According to r²SCAN ΔSCF on r²SCAN+rVV10 geometries, a surface Ga atom (bonded to 4 N, and to Al of the adsorbate; 1.1 Å below the adsorbate-free surface's top heavy atom) beside reacted AlMe2Cl (split into CH3AlCl (on Ga and N) and CH3 (on Ga)) on bare GaN(10-10) (coverage 1.01 per nm²) (remark: its lab check passed, but had no case like this; its calibration, in a metal, may not carry over; other products may be lower) has a core-level Ga 2p3/2 binding energy (from the vacuum level of the adsorbate-free surface, calibrated to one measured line) of 1121.81 eV.
At the PBEsol ΔSCF on r²SCAN+rVV10 geometries level, a surface Ga atom (bonded to 3 F and 3 O; 1.5 Å below the adsorbate-free surface's top heavy atom) beside reacted SiMe3Cl (split into C3H9Si (on F) and Cl (on Ga)) on fluorinated β-Ga2O3(010), with 2.9 terminal F and 8.7 bridging F per nm² (coverage 0.73 per nm²) (remark: its lab check passed, but had no case like this; the surface is metastable, as it has a lower form; its calibration, in a metal, may not carry over; other products may be lower) shows a core-level Ga 2p3/2 binding energy (from the vacuum level of the adsorbate-free surface, calibrated to one measured line) of 1124.19 eV.